DFT results

At the DFT (r2SCAN) level, Ca3Al2As4 (C2/c) (-1.2% biaxial strain in the (010) plane) shows an energy relative to the unstrained cell of 2.615 meV/atom and a mean in-plane stress, positive in tension of -1.488 GPa.
According to hybrid DFT (HSE06), SrCaSb4 (P-1) (-0.5% biaxial strain in the (001) plane) has an energy relative to the unstrained cell of 0.411 meV/atom and a mean in-plane stress, positive in tension of -0.418 GPa.
At the r2SCAN+rVV10 level, Mo2Ti3Si2C7 (R3m, #160) (-1.5% biaxial strain in the (0001) plane) shows an energy relative to the unstrained cell of 5.766 meV/atom and a mean in-plane stress, positive in tension of -5.194 GPa.
At the rVV10 level, ordered Sn0.25Ge0.75S (Pm, #6) (-2.4% biaxial strain in the (001) plane) shows an energy relative to the unstrained cell of 7.804 meV/atom and a mean in-plane stress, positive in tension of -2.382 GPa.
At the DFT-LDA level, TlCs4Cl5 (I4, #79) (+2.4% uniaxial strain along [100], other dimensions held) shows an energy relative to the unstrained cell of 2.506 meV/atom and a uniaxial stress, positive in tension of 0.884 GPa.
At the DFT (PBEsol) level, fluorite-type In2Pt (+2.4% biaxial strain in the (111) plane) (remark: doubtful) shows an energy relative to the unstrained cell of 10.07 meV/atom.
According to HSE06+D3(BJ), SbO2At (Cmcm, #63) (+2% biaxial strain in the (001) plane, other dimensions held) has an energy relative to the unstrained cell of 11.25 meV/atom and a mean in-plane stress, positive in tension of 4.428 GPa.
At the SevenNet-0 (machine-learned potential) level, ordered In0.5Al0.5N (I-42d, #122) (-0.5% uniaxial strain along [001]) shows an energy relative to the unstrained cell of 0.113 meV/atom and a uniaxial stress, positive in tension of -0.541 GPa.
According to hybrid DFT (HSE06), ordered InAs0.8Sb0.2 (R3m, #160) (+1.5% uniaxial strain along [11-20]) has an energy relative to the unstrained cell of 1.443 meV/atom and a uniaxial stress, positive in tension of 1.081 GPa.
According to DFT (r2SCAN), Ba2ReH7 (Cm) (-1.6% biaxial strain in the (001) plane) has an energy relative to the unstrained cell of 1.804 meV/atom and a mean in-plane stress, positive in tension of -1.262 GPa.
At the PET-OMat-S (machine-learned potential) level, ZnHf2N (R-3m, #166) (-2.4% biaxial strain in the (0001) plane) shows an energy relative to the unstrained cell of 17.45 meV/atom and a mean in-plane stress, positive in tension of -7.577 GPa.
According to SevenNet-0 (machine-learned potential), open-framework Si (Si24) (Cmcm, #63) (+3.38% shear strain between [010] and [001]) has an energy relative to the unstrained cell of 1.688 meV/atom and a shear stress of 0.726 GPa.
According to r2SCAN+D3(BJ)+SOC, weberite-type TaLa3O7 (-1% uniaxial strain along [100]) has an energy relative to the unstrained cell of 0.834 meV/atom and a uniaxial stress, positive in tension of -1.779 GPa.
At the r2SCAN+D3(BJ)-ATM level, Al2Se5 (I4/m, #87) (+1% biaxial strain in the (001) plane, other dimensions held) shows an energy relative to the unstrained cell of 0.789 meV/atom and a mean in-plane stress, positive in tension of 0.497 GPa.
At the DFT-LDA level, BSeCl (Amm2, #38) (+2% uniaxial strain along [010]) shows an energy relative to the unstrained cell of 0.350 meV/atom and a uniaxial stress, positive in tension of 0.295 GPa.
According to SevenNet-0 (machine-learned potential), AuPtCa2P2 (P-6m2, #187) (+1.5% biaxial strain in the (001) plane) has an energy relative to the unstrained cell of 1.766 meV/atom and a mean in-plane stress, positive in tension of 0.898 GPa.
At the DFT (PBEsol) level, Nb2FePtSn2 (I-42d) (+1.5% biaxial strain in the (100) plane) shows an energy relative to the unstrained cell of 7.282 meV/atom and a mean in-plane stress, positive in tension of 4.131 GPa.
According to SCAN+rVV10, cubic BN (+3% shear strain between [110] and [001]) has an energy relative to the unstrained cell of 7.707 meV/atom and a shear stress of 14.09 GPa.
According to MEAM (force field), AlN (P42/mnm) (+1.5% uniaxial strain along [110]) has an energy relative to the unstrained cell of 1.239 meV/atom and a uniaxial stress, positive in tension of 2.465 GPa.
According to SevenNet-l3i5 (machine-learned potential), Ni2ZrSi2 (I4/mmm, #139) (-1.2% biaxial strain in the (001) plane) has an energy relative to the unstrained cell of 2.586 meV/atom and a mean in-plane stress, positive in tension of -2.561 GPa.
According to PET-OMat-S (machine-learned potential), ordered Hg0.25Cd0.75O (Pmmm, #47) (+1.5% uniaxial strain along [010]) has an energy relative to the unstrained cell of 0.715 meV/atom and a uniaxial stress, positive in tension of 1.085 GPa.